Task: estimate the DFT (r2SCAN) result for an In atom (bonded to 5 O; 3.99 Å from the defect) at interstitial H (charge -1; as a hydroxyl; nearest metals Zn at 2.5 Å, Zn at 2.5 Å, Zn at 2.5 Å, Ga at 3.2 Å and Ga at 3.2 Å) in amorphous In-Ga-Zn-O (In:Ga:Zn = 1:2:1) (remark: such values missed their lab check, which had only other elements; a learned potential made the glass; metals trap two of the electrons, and in HSE06 such forms are almost never as stable as charge +1; includes a lasting rearrangement of the glass).
Answer: ¹¹⁵In quadrupolar coupling constant C_Q -134 MHz and quadrupolar asymmetry 0.35

Task: estimate the LAK on r2SCAN geometries result for an In atom (bonded to 4 O; 3.19 Å from the defect) at an O vacancy (charge 0; the missing O was bonded to 1 In and 1 Ga; nearest metals In at 1.6 Å, Ga at 1.6 Å, In at 3.2 Å, Zn at 3.6 Å and Ga at 3.8 Å) in underdense amorphous InGaZnO4 of density 4.75 g/cm³ (remark: such values missed their lab check, which had only other elements; a learned potential made the glass; the sign means little, as η is near 1).
Answer: ¹¹⁵In quadrupolar coupling constant C_Q -195 MHz

Q: What does r2SCAN with semicore states give for an In atom (bonded to 6 O at 2.15 to 2.23 Å) in amorphous In-Ga-Zn-O (In:Ga:Zn = 2:1:1) (no defects, quench #1) (remark: such values missed their lab check, which had only other elements; a learned potential made the glass; the sign means little, as η is near 1)?
A: The ¹¹⁵In quadrupolar coupling constant C_Q is -69 MHz.

Q: What does LAK on r2SCAN geometries give for an In atom (bonded to 6 O; to 5 O without the defect; 2.63 Å from the defect) at interstitial H (charge +1; as a hydroxyl; nearest metals Ga at 2.4 Å, In at 2.6 Å, In at 2.7 Å, In at 3.0 Å and Ga at 3.3 Å) in amorphous In-Ga-Zn-O (In:Ga:Zn = 2:2:1) (remark: such values missed their lab check, which had only other elements; a learned potential made the glass; includes a lasting rearrangement of the glass)?
A: The ¹¹⁵In quadrupolar coupling constant C_Q is 244 MHz.

Q: What does DFT (r2SCAN) give for an In atom (bonded to 5 O; to 6 O without the defect; 2.74 Å from the defect) at an O vacancy (charge +2; the missing O was bonded to 3 In and 1 Ga; nearest metals In at 2.0 Å, In at 2.4 Å, In at 2.7 Å, Ga at 2.9 Å and In at 3.2 Å) in amorphous In-Ga-Zn-O (In:Ga:Zn = 4:2:3) (remark: such values missed their lab check, which had only other elements; a learned potential made the glass)?
A: The ¹¹⁵In quadrupolar coupling constant C_Q is 354 MHz and the quadrupolar asymmetry is 0.56.

Q: What does LAK on r2SCAN geometries give for an In atom (with a share of the trapped electrons; neighbours O at 2.05, 2.12, 2.14 and 2.41 Å; nearest metal Zn at 2.90 Å; 1.98 Å from the defect) at an O vacancy (charge 0; the missing O was bonded to 1 In and 3 Zn; nearest metals Zn at 1.7 Å, Zn at 1.8 Å, In at 2.0 Å, Zn at 2.4 Å and In at 3.3 Å) in In-Zn-O in the amorphous phase (In:Zn at. ratio 1:3) (remark: such values missed their lab check, which had only other elements; a learned potential made the glass)?
A: The ¹¹⁵In quadrupolar coupling constant C_Q is 124 MHz and the quadrupolar asymmetry is 0.29.

Q: What does HSE06 on r2SCAN geometries give for an In atom (bonded to 6 O; 2.76 Å from the defect) at interstitial H (charge +1; as a hydroxyl; nearest metals Ga at 2.3 Å, Ga at 2.3 Å, Zn at 2.7 Å, In at 2.8 Å and Zn at 3.0 Å) in amorphous In-Ga-Zn-O (In:Ga:Zn = 2:1:2) (remark: such values missed their lab check, which had only other elements; a learned potential made the glass)?
A: The ¹¹⁵In quadrupolar coupling constant C_Q is -84 MHz.

Task: estimate the r2SCAN with semicore states result for an In atom (bonded to 7 O at 2.07 to 2.57 Å) in amorphous In-Ga-Zn-O (In:Ga:Zn = 10:1:1) (no defects, quench #1) (remark: such values missed their lab check, which had only other elements; a learned potential made the glass).
Answer: ¹¹⁵In quadrupolar coupling constant C_Q -381 MHz

Q: What does HSE06 on r2SCAN geometries give for an In atom (bonded to 5 O; 3.83 Å from the defect) at an O vacancy (charge 0; the missing O was bonded to 3 In and 1 Zn; nearest metals Zn at 1.6 Å, In at 2.0 Å, In at 2.2 Å, In at 2.4 Å and In at 3.6 Å) in amorphous In-Ga-Zn-O (In:Ga:Zn = 5:1:3) (remark: such values missed their lab check, which had only other elements; a learned potential made the glass; it may ionize in a larger cell)?
A: The ¹¹⁵In quadrupolar coupling constant C_Q is 193 MHz.

Q: What does HSE06 on r2SCAN geometries give for an In atom (bonded to 5 O; 3.59 Å from the defect) at an O vacancy (charge 0; the missing O was bonded to 1 In and 2 Zn; nearest metals In at 1.7 Å, Zn at 1.7 Å, Zn at 2.6 Å, In at 3.5 Å and In at 3.6 Å) in In-Zn-O in the amorphous phase (In:Zn at. ratio 5:1) (remark: such values missed their lab check, which had only other elements; a learned potential made the glass)?
A: The ¹¹⁵In quadrupolar coupling constant C_Q is -116 MHz.

Q: What does HSE06 on r2SCAN geometries give for an In atom (bonded to 6 O; 2.61 Å from the defect) at interstitial H (charge -1; as a hydroxyl; nearest metals Zn at 2.4 Å, In at 2.6 Å, In at 2.8 Å, In at 2.9 Å and In at 3.1 Å) in amorphous In-Ga-Zn-O (In:Ga:Zn = 5:1:6) (remark: such values missed their lab check, which had only other elements; a learned potential made the glass; metals trap two of the electrons, and in HSE06 such forms are almost never as stable as charge +1; includes a lasting rearrangement of the glass)?
A: The ¹¹⁵In quadrupolar coupling constant C_Q is -271 MHz.

Q: What does HSE06 on r2SCAN geometries give for an In atom (bonded to 4 O at 2.05 to 2.12 Å) in a-In2O3 (no defects, quench #1) (remark: such values missed their lab check, which had only other elements; a learned potential made the glass)?
A: The ¹¹⁵In quadrupolar coupling constant C_Q is 194 MHz.

Task: estimate the DFT (r2SCAN) result for an In atom (bonded to 6 O; to 7 O without the defect; 2.47 Å from the defect) at an O vacancy holding one H (charge +1; as H on metal; the missing O was bonded to 2 In, 1 Ga and 1 Zn; nearest metals Zn at 2.0 Å, In at 2.1 Å, Ga at 2.3 Å, In at 2.5 Å and Zn at 3.2 Å) in amorphous In-Ga-Zn-O (In:Ga:Zn = 3:1:2) (remark: such values missed their lab check, which had only other elements; a learned potential made the glass).
Answer: ¹¹⁵In quadrupolar coupling constant C_Q 236 MHz and quadrupolar asymmetry 0.19

Task: estimate the DFT (r2SCAN) result for an In atom (bonded to 5 O; 3.75 Å from the defect) at an O vacancy holding one H (charge +1; as H on metal; the missing O was bonded to 4 In; nearest metals In at 2.2 Å, In at 2.3 Å, In at 2.4 Å, In at 2.5 Å and In at 3.7 Å) in In-Ga-O in the amorphous phase (In:Ga at. ratio 1:1) (remark: such values missed their lab check, which had only other elements; a learned potential made the glass).
Answer: ¹¹⁵In quadrupolar coupling constant C_Q -156 MHz and quadrupolar asymmetry 0.61

Task: estimate the LAK on r2SCAN geometries result for an In atom (bonded to 6 O; 2.55 Å from the defect) at an O vacancy holding one H (charge -1; as H on metal; the missing O was bonded to 4 In; nearest metals In at 1.9 Å, In at 2.1 Å, In at 2.3 Å, In at 2.6 Å and Zn at 3.1 Å) in In-Zn-O in the amorphous phase (In:Zn at. ratio 1:1) (remark: such values missed their lab check, which had only other elements; a learned potential made the glass; it may ionize in a larger cell; metals trap two of the electrons, and in HSE06 such forms are almost never as stable as charge +1; the sign means little, as η is near 1).
Answer: ¹¹⁵In quadrupolar coupling constant C_Q -276 MHz

Q: What does DFT (r2SCAN) give for an In atom (bonded to 6 O; 2.98 Å from the defect) at an O vacancy holding two H (charge +2; as one H on metal and a hydroxyl; the missing O was bonded to 2 Ga and 1 Zn; nearest metals Ga at 1.9 Å, Ga at 2.0 Å, Zn at 2.9 Å, Ga at 3.3 Å and Ga at 3.3 Å) in amorphous In-Ga-Zn oxide (In:Ga:Zn = 1:3:2) (remark: such values missed their lab check, which had only other elements; a learned potential made the glass)?
A: The ¹¹⁵In quadrupolar coupling constant C_Q is 305 MHz and the quadrupolar asymmetry is 0.54.